Compound & Space group & Theory & States at the Fermi level [per eV per atom] \\
\hline
Ge4 Ni15 Zr1 & P4/mmm, #123 & r²SCAN & 0.49 \\
Mg2 Pd4 Pt3 & C2/m, #12 & r²SCAN & 0.82 \\
Mn1 P1 S1 & Pmn21, #31 & r²SCAN & 0.33 \\
Al1 Ti1 Zn6 & Cmmm, #65 & r²SCAN & 0.28 \\
Cu2 Sn1 Ti1 & Pmmn, #59 & r²SCAN & 0.60 \\
Pd2 Rh1 Sb6 & P-31m, #162 & r²SCAN & 0.40 \\
Ge2 Hf3 Mn3 Si1 & P-62m, #189 & r²SCAN & 0.36 \\
Bi1 Sc4 Te3 & Cmmm, #65 & r2SCAN+rVV10 & 0.64 \\